DFT results

Formula	System	Theory	Remark	Log10 of the net rate per site in s⁻¹, ignoring competing reactions (150 °C)	Log10 of the net rate per site in s⁻¹, ignoring competing reactions (250 °C)	Log10 of the net rate per site in s⁻¹, ignoring competing reactions (350 °C)
W(110) (clean surface)	reaction [C6H5N]H* + HfCp(OMe)3 → [C6H5N]Hf(C5H5)(OMe)2* + MeOH (HfCp(OMe)3 = (cyclopentadienyl)trimethoxohafnium) at a full inhibitor layer of aniline (bound by aniline → C6H6N* + ½ H2; 2.7 per nm²), surface cell area 1.48 nm², p = 10 Pa	transition-state theory on rev-vdW-DF2//r2SCAN+rVV10	not checked against measurements; with estimated vibrations	-9.3	-9.0	-8.7